Calculated properties

## cubic ZnTe (zinc telluride) (space group F-43m), tin at the tellurium position
HSE06 hybrid DFT results
nearest-neighbour distance dNN of Sn (neighbour: Zn), charge -2: 2.49 angstrom
Sn off-site displacement, q = -2: 0.04 angstrom